Calculated properties

An ultrathin sheet of BiInSnTe4 was studied in r2SCAN+D3(BJ), where its theoretical band gap equals 0.4 eV.
Al4As3Ga2N3 in No. 8 (uniaxial [010] strain of +2%, laterally clamped) was studied in DFT (r2SCAN), where its theoretical band gap equals 0.0 eV.
C8H4N2Se2 in No. 14 (1.5 GPa) was studied in HSE06+D3, where its theoretical band gap equals 3.6 eV.
Ni2PtRu6 in No. 164 was studied in DFT (PBEsol), where its theoretical band gap equals 0.0 eV.